Relaxed structures from a DFT study of interstitial O at the 30° Shockley partial in C (Fd-3m)

They can include metastable forms and reference structures, such as a clean host or a free molecule. Learned potentials proposed many of the starting structures, and made any amorphous part.

The defect in the dipole's cell (C576O), relaxed in r2SCAN:
577
Lattice="13.4648 -12.3769 0.6472 12.7765 12.3769 -0.4994 0 0 10.0687" pbc="T T T"
C 7.859 4.355 -0.156
C 7.862 5.918 -0.166
C 10.814 3.851 -0.055
C 16.62 4.384 -0.083
C 16.611 5.915 -0.09
C 9.335 6.427 -0.099
C 18.056 6.432 -0.132
C 9.353 7.976 -0.072
C 9.402 1.783 -0.024
C 13.774 1.801 0.005
C 10.848 2.309 -0.018
C 15.209 2.323 -0.021
C 15.18 3.862 -0.05
C 12.268 4.367 -0.044
C 12.259 5.908 -0.05
C 13.713 6.422 -0.048
C 13.722 7.961 -0.03
C 10.826 8.484 -0.029
C 15.172 8.471 -0.042
C 10.869 10.028 0.027
C 15.195 10.011 -0.004
C 12.336 10.545 0.042
C 8.115 -0.292 0.133
C 9.507 0.237 0.074
C 8.142 -1.854 0.204
C 18.395 -4.346 0.318
C 6.737 -3.942 0.31
C 6.735 -2.455 0.302
C 5.281 -4.429 0.372
C 19.897 -3.856 0.435
C 3.852 -1.859 0.47
C 3.884 -0.281 0.562
C 2.503 0.251 0.627
C 20.046 -2.34 0.655
C 2.628 1.816 0.745
C 21.502 -1.822 0.759
C 25.878 -0.264 0.77
C 24.457 0.263 0.809
C 4.129 2.318 0.807
C 21.529 -0.238 0.919
C 4.162 3.864 0.866
C 21.666 2.381 0.992
C 21.681 3.907 1.006
C 5.645 4.358 0.981
C 20.232 1.89 1.107
C 8.609 3.841 1.143
C 18.788 4.409 1.102
C 18.783 5.93 1.101
C 7.135 6.431 1.067
C 6.025 -0.436 1.202
C 7.182 1.745 1.156
C 15.948 1.812 1.237
C 8.639 2.294 1.188
C 17.376 2.339 1.187
C 13.003 3.854 1.222
C 17.352 3.877 1.161
C 10.073 4.362 1.183
C 14.449 4.371 1.21
C 10.068 5.908 1.178
C 14.439 5.909 1.204
C 11.531 6.422 1.206
C 15.886 6.423 1.183
C 11.546 7.966 1.229
C 15.891 7.955 1.195
C 13.007 8.479 1.242
C 14.577 -0.255 1.322
C 18.909 -0.232 1.311
C 11.657 0.251 1.329
C 16.008 0.268 1.291
C 11.593 1.795 1.264
C 13.035 2.313 1.253
C 13.042 10.023 1.287
C 14.496 10.538 1.284
C 11.746 -10.545 1.389
C 13.204 -10.029 1.389
C 13.238 -8.485 1.431
C 14.702 -7.974 1.447
C 11.789 -4.376 1.448
C 13.235 -3.859 1.437
C 13.201 -2.318 1.401
C 10.287 -1.816 1.415
C 14.646 -1.799 1.39
C 10.226 -0.272 1.358
C 7.346 0.203 1.351
C 10.349 -7.962 1.47
C 10.353 -6.429 1.478
C 14.713 -6.43 1.465
C 11.801 -5.914 1.459
C 16.178 -5.918 1.496
C 16.171 -4.371 1.484
C 8.886 -3.883 1.494
C 17.637 -3.852 1.53
C 8.861 -2.345 1.462
C 17.624 -2.314 1.487
C 6.009 -1.909 1.55
C 20.223 0.413 1.475
C 19.123 -6.453 1.627
C 7.456 -5.937 1.556
C 7.451 -4.417 1.554
C 19.097 -1.797 1.643
C 20.621 -4.396 1.726
C 4.558 -3.916 1.656
C 4.573 -2.392 1.673
C 22.113 -3.889 1.84
C 4.737 0.214 1.796
C 22.202 -2.342 1.941
C 1.784 -0.271 1.868
C 0.365 0.258 1.907
C 23.657 -1.828 1.966
C 23.751 -0.257 2.061
C 22.368 0.276 2.123
C 4.864 1.765 2.062
C 22.392 1.853 2.201
C 6.385 2.246 2.306
C 6.386 3.821 2.291
C 19.503 3.933 2.345
C 20.959 4.422 2.287
C 18.096 1.846 2.444
C 19.505 2.444 2.352
C 7.862 4.348 2.365
C 16.623 4.383 2.432
C 7.865 5.906 2.356
C 16.612 5.915 2.426
C 9.338 6.42 2.425
C 18.058 6.432 2.384
C 18.124 0.282 2.515
C 9.393 1.781 2.497
C 13.777 1.801 2.52
C 10.845 2.307 2.5
C 15.213 2.321 2.494
C 10.813 3.849 2.463
C 15.182 3.861 2.466
C 12.268 4.366 2.473
C 12.259 5.908 2.468
C 13.714 6.422 2.469
C 9.358 7.968 2.453
C 13.725 7.963 2.487
C 10.831 8.482 2.496
C 15.177 8.474 2.475
C 15.208 10.016 2.512
C 13.912 -10.551 2.635
C 12.46 -1.805 2.648
C 12.403 -0.261 2.594
C 16.73 -0.244 2.574
C 9.467 0.239 2.605
C 13.836 0.258 2.571
C 10.883 10.028 2.556
C 12.341 10.544 2.571
C 11.048 -10.015 2.675
C 15.385 -10.035 2.658
C 11.07 -8.476 2.709
C 15.423 -8.492 2.708
C 12.521 -7.967 2.699
C 12.528 -6.427 2.713
C 9.628 -5.919 2.749
C 13.983 -5.914 2.717
C 9.617 -4.388 2.739
C 13.971 -4.373 2.706
C 11.056 -3.865 2.707
C 15.425 -3.858 2.717
C 11.025 -2.325 2.673
C 15.39 -2.315 2.674
C 8.119 -1.835 2.726
C 16.838 -1.791 2.681
C 8.024 -0.301 2.66
C 16.899 -7.989 2.757
C 8.184 -6.438 2.791
C 16.912 -6.437 2.776
C 18.385 -5.928 2.847
C 18.386 -4.369 2.833
C 6.717 -3.899 2.831
C 6.702 -2.354 2.823
C 5.278 -4.42 2.89
C 19.87 -3.851 2.926
C 19.87 -2.281 2.939
C 3.887 -1.858 2.985
C 3.989 -0.301 3.067
C 2.551 0.246 3.127
C 21.427 -1.786 3.155
C 20.272 0.424 3.174
C 25.874 -0.263 3.302
C 21.591 -0.225 3.34
C 24.455 0.268 3.34
C 2.639 1.811 3.257
C 4.134 2.309 3.32
C 4.164 3.86 3.381
C 20.256 1.9 3.532
C 21.678 2.395 3.49
C 21.686 3.915 3.518
C 5.646 4.355 3.498
C 18.787 4.413 3.628
C 18.783 5.932 3.625
C 7.126 6.437 3.576
C 7.16 1.737 3.684
C 8.632 2.287 3.709
C 17.372 2.344 3.707
C 8.605 3.836 3.663
C 13.003 3.854 3.738
C 17.349 3.881 3.681
C 10.072 4.359 3.702
C 14.448 4.372 3.726
C 10.067 5.905 3.696
C 14.438 5.909 3.721
C 11.531 6.42 3.725
C 15.884 6.424 3.699
C 11.547 7.964 3.748
C 15.889 7.954 3.713
C 14.57 -0.255 3.845
C 18.966 -0.206 3.754
C 11.659 0.252 3.837
C 15.998 0.267 3.815
C 11.593 1.795 3.778
C 15.945 1.813 3.756
C 13.035 2.314 3.768
C 13.009 8.478 3.76
C 13.047 10.022 3.805
C 14.501 10.537 3.8
C 11.747 -10.542 3.911
C 13.205 -10.027 3.91
C 13.238 -8.484 3.949
C 13.196 -2.318 3.918
C 10.288 -1.816 3.926
C 14.637 -1.8 3.907
C 10.232 -0.271 3.864
C 7.269 0.201 3.936
C 10.352 -7.958 3.985
C 14.701 -7.973 3.965
C 10.355 -6.426 3.995
C 14.712 -6.429 3.982
C 11.801 -5.913 3.976
C 16.177 -5.918 4.014
C 11.788 -4.375 3.965
C 16.168 -4.37 4
C 8.887 -3.883 4.004
C 13.233 -3.859 3.954
C 17.634 -3.848 4.042
C 8.862 -2.345 3.973
C 17.604 -2.296 3.99
C 19.085 -1.749 4.043
C 19.12 -6.456 4.143
C 7.457 -5.936 4.065
C 7.451 -4.417 4.06
C 20.602 -4.376 4.222
C 4.554 -3.919 4.178
C 4.563 -2.399 4.209
C 5.984 -1.905 4.161
C 22.085 -3.873 4.341
C 22.12 -2.318 4.411
C 1.796 -0.271 4.376
C 4.657 0.22 4.38
C 0.377 0.259 4.415
C 23.615 -1.817 4.466
C 5.969 -0.433 4.526
C 23.696 -0.251 4.587
C 22.255 0.297 4.644
C 4.843 1.775 4.591
C 22.355 1.855 4.718
C 6.378 2.258 4.827
C 6.382 3.826 4.809
C 20.961 4.417 4.803
C 19.534 2.356 4.861
C 19.52 3.899 4.857
C 7.859 4.353 4.881
C 16.617 4.39 4.946
C 7.859 5.915 4.868
C 16.609 5.918 4.941
C 9.332 6.427 4.936
C 18.055 6.435 4.9
C 18.205 0.307 5.008
C 9.402 1.782 5.011
C 13.771 1.802 5.036
C 18.113 1.842 4.95
C 10.848 2.309 5.017
C 15.205 2.325 5.009
C 10.814 3.85 4.98
C 15.178 3.864 4.981
C 12.268 4.367 4.991
C 12.259 5.908 4.986
C 13.713 6.422 4.987
C 9.345 7.979 4.96
C 13.723 7.961 5.005
C 10.821 8.485 5.006
C 15.172 8.472 4.994
C 15.196 10.011 5.032
C 13.917 -10.55 5.15
C 12.393 -0.261 5.111
C 16.758 -0.239 5.071
C 9.507 0.237 5.109
C 13.823 0.258 5.086
C 10.861 10.03 5.06
C 12.334 10.546 5.079
C 11.035 -10.019 5.194
C 15.388 -10.037 5.174
C 11.065 -8.478 5.227
C 15.424 -8.493 5.223
C 12.518 -7.968 5.217
C 12.527 -6.427 5.231
C 13.981 -5.915 5.234
C 13.969 -4.372 5.222
C 11.054 -3.865 5.224
C 15.422 -3.856 5.232
C 11.02 -2.325 5.19
C 15.381 -2.311 5.185
C 8.142 -1.854 5.239
C 12.453 -1.805 5.164
C 16.829 -1.785 5.186
C 8.115 -0.292 5.167
C 16.899 -7.99 5.273
C 8.181 -6.435 5.308
C 16.911 -6.437 5.291
C 9.627 -5.918 5.267
C 9.615 -4.386 5.257
C 18.378 -4.363 5.341
C 6.737 -3.941 5.344
C 6.735 -2.455 5.336
C 18.382 -5.927 5.361
C 5.281 -4.427 5.406
C 19.853 -3.832 5.415
C 19.845 -2.249 5.369
C 3.853 -1.859 5.505
C 3.885 -0.281 5.598
C 21.379 -1.769 5.652
C 2.504 0.251 5.663
C 25.878 -0.263 5.807
C 24.458 0.266 5.844
C 2.628 1.816 5.78
C 4.129 2.318 5.842
C 21.504 -0.216 5.908
C 4.161 3.864 5.901
C 21.666 2.391 6.024
C 21.682 3.913 6.039
C 5.644 4.359 6.016
C 20.226 1.915 6.132
C 18.785 4.418 6.134
C 18.782 5.935 6.135
C 7.121 6.446 6.087
C 6.026 -0.436 6.237
C 7.182 1.745 6.191
C 8.638 2.294 6.224
C 17.363 2.366 6.207
C 8.608 3.842 6.178
C 17.345 3.891 6.187
C 10.071 4.364 6.218
C 14.448 4.373 6.244
C 10.064 5.912 6.211
C 14.439 5.909 6.239
C 11.529 6.424 6.24
C 15.885 6.424 6.217
C 15.891 7.956 6.23
C 14.564 -0.251 6.349
C 18.875 -0.184 6.298
C 15.987 0.277 6.313
C 11.592 1.795 6.298
C 15.938 1.821 6.263
C 13.034 2.314 6.287
C 13.002 3.855 6.256
C 11.541 7.968 6.262
C 13.004 8.48 6.276
C 13.038 10.023 6.321
C 14.494 10.538 6.32
C 11.747 -10.542 6.424
C 13.205 -10.028 6.425
C 13.193 -2.317 6.433
C 10.287 -1.815 6.449
C 14.629 -1.797 6.418
C 10.226 -0.272 6.392
C 7.346 0.203 6.386
C 11.655 0.252 6.363
C 13.238 -8.485 6.466
C 10.35 -7.959 6.504
C 14.701 -7.974 6.482
C 10.353 -6.427 6.513
C 14.712 -6.43 6.499
C 11.8 -5.913 6.493
C 16.175 -5.918 6.53
C 11.787 -4.375 6.483
C 16.163 -4.37 6.515
C 8.886 -3.882 6.528
C 13.232 -3.859 6.471
C 8.861 -2.345 6.497
C 17.577 -2.295 6.479
C 19.036 -1.747 6.477
C 20.206 0.444 6.478
C 7.456 -5.934 6.59
C 7.451 -4.416 6.588
C 17.622 -3.846 6.551
C 6.01 -1.909 6.585
C 19.118 -6.451 6.658
C 20.592 -4.363 6.728
C 4.559 -3.916 6.691
C 4.574 -2.392 6.708
C 22.078 -3.869 6.849
C 4.737 0.214 6.831
C 22.108 -2.323 6.911
C 1.783 -0.27 6.904
C 0.363 0.259 6.941
C 23.612 -1.821 6.972
C 23.732 -0.257 7.086
C 22.347 0.274 7.146
C 4.864 1.766 7.096
C 22.384 1.853 7.231
C 6.385 2.248 7.341
C 6.385 3.825 7.325
C 20.958 4.425 7.321
C 18.073 1.886 7.449
C 19.496 2.462 7.376
C 19.5 3.944 7.378
C 7.859 4.356 7.397
C 7.858 5.922 7.383
C 18.057 6.433 7.419
C 18.072 0.358 7.482
C 9.393 1.781 7.531
C 10.844 2.307 7.535
C 15.208 2.325 7.527
C 10.812 3.85 7.497
C 15.18 3.864 7.5
C 12.267 4.367 7.507
C 16.62 4.387 7.466
C 12.258 5.909 7.502
C 16.611 5.917 7.461
C 9.33 6.431 7.452
C 13.713 6.423 7.504
C 9.343 7.984 7.475
C 13.723 7.963 7.521
C 10.818 8.487 7.522
C 15.177 8.474 7.509
C 15.207 10.016 7.546
C 12.401 -0.26 7.629
C 16.699 -0.22 7.583
C 9.468 0.24 7.64
C 13.831 0.26 7.604
C 13.774 1.803 7.554
C 10.854 10.03 7.576
C 12.326 10.545 7.597
C 13.911 -10.55 7.67
C 11.044 -10.017 7.709
C 15.385 -10.035 7.693
C 11.068 -8.477 7.743
C 15.423 -8.492 7.742
C 12.52 -7.967 7.734
C 12.527 -6.427 7.748
C 13.969 -4.372 7.74
C 11.056 -3.865 7.742
C 15.421 -3.853 7.749
C 11.024 -2.325 7.709
C 15.37 -2.308 7.695
C 12.458 -1.804 7.683
C 16.798 -1.776 7.684
C 8.024 -0.301 7.695
C 16.898 -7.987 7.792
C 8.184 -6.436 7.826
C 16.91 -6.434 7.809
C 9.628 -5.918 7.784
C 13.982 -5.913 7.752
C 9.617 -4.387 7.774
C 19.794 -2.25 7.772
C 8.119 -1.835 7.761
C 18.381 -5.922 7.877
C 5.278 -4.419 7.925
C 18.375 -4.358 7.854
C 6.717 -3.899 7.866
C 19.834 -3.816 7.918
C 6.702 -2.354 7.858
C 3.887 -1.858 8.019
C 3.989 -0.301 8.102
C 21.376 -1.777 8.151
C 2.55 0.247 8.162
C 20.24 0.44 8.152
C 25.865 -0.263 8.333
C 2.639 1.812 8.291
C 21.551 -0.232 8.357
C 24.442 0.265 8.371
C 4.134 2.311 8.354
C 4.165 3.863 8.415
C 21.671 2.39 8.522
C 5.646 4.361 8.531
C 18.86 -0.112 8.633
C 20.245 1.903 8.552
C 21.684 3.912 8.552
C 7.123 6.454 8.603
C 7.16 1.738 8.718
C 8.631 2.289 8.742
C 17.368 2.35 8.739
C 8.604 3.84 8.695
C 17.348 3.883 8.718
C 10.07 4.363 8.734
C 18.787 4.413 8.664
C 10.064 5.911 8.727
C 18.782 5.932 8.661
C 15.885 6.423 8.735
C 15.889 7.953 8.748
C 18.926 -1.611 8.763
C 15.992 0.274 8.846
C 11.594 1.795 8.813
C 15.942 1.817 8.791
C 13.035 2.314 8.804
C 13.003 3.855 8.773
C 14.449 4.372 8.762
C 14.438 5.908 8.756
C 11.529 6.423 8.756
C 11.543 7.967 8.777
C 13.005 8.479 8.791
C 13.04 10.022 8.834
C 14.497 10.538 8.831
C 11.741 -10.544 8.944
C 13.202 -10.028 8.944
C 14.639 -1.796 8.942
C 10.233 -0.27 8.9
C 14.569 -0.252 8.88
C 11.66 0.252 8.872
C 13.237 -8.484 8.984
C 10.35 -7.959 9.02
C 14.701 -7.972 9
C 10.354 -6.427 9.03
C 14.713 -6.427 9.017
C 11.801 -5.913 9.011
C 16.18 -5.913 9.048
C 11.789 -4.375 9.001
C 16.173 -4.362 9.035
C 8.887 -3.883 9.039
C 13.235 -3.858 8.99
C 8.863 -2.345 9.008
C 13.199 -2.317 8.955
C 17.565 -2.269 8.973
C 10.289 -1.815 8.961
C 7.269 0.202 8.97
C 7.457 -5.937 9.101
C 7.451 -4.417 9.095
C 17.641 -3.829 9.067
C 19.12 -6.446 9.174
C 4.554 -3.919 9.213
C 4.563 -2.4 9.243
C 5.984 -1.905 9.195
C 20.602 -4.346 9.256
C 22.086 -3.868 9.372
C 1.794 -0.271 9.408
C 4.657 0.22 9.414
C 0.373 0.258 9.446
C 22.114 -2.328 9.456
C 23.604 -1.82 9.496
C 5.969 -0.433 9.56
C 23.683 -0.256 9.617
C 4.843 1.776 9.625
O 19.815 -1.488 9.741
C 22.234 0.278 9.681
C 22.345 1.843 9.754
C 6.383 3.828 9.842
C 20.961 4.412 9.839
C 6.378 2.26 9.86
C 19.535 2.34 9.898
C 19.521 3.89 9.894
C 18.197 0.295 10.03
C 18.115 1.83 9.989
C 12.397 -0.261 10.148
C 16.763 -0.238 10.11
C 13.829 0.258 10.125
C 13.915 -10.551 10.183
C 11.029 -10.026 10.228
C 15.388 -10.036 10.207
C 11.022 -2.325 10.226
C 15.398 -2.31 10.226
C 12.458 -1.805 10.201
C 16.855 -1.776 10.221
C 11.062 -8.482 10.261
C 15.425 -8.491 10.257
C 12.517 -7.97 10.252
C 16.901 -7.987 10.307
C 8.181 -6.438 10.343
C 12.527 -6.428 10.265
C 16.915 -6.432 10.326
C 9.626 -5.92 10.302
C 13.983 -5.914 10.269
C 9.615 -4.387 10.292
C 13.973 -4.371 10.258
C 11.055 -3.865 10.259
C 15.431 -3.853 10.269
C 18.389 -5.918 10.395
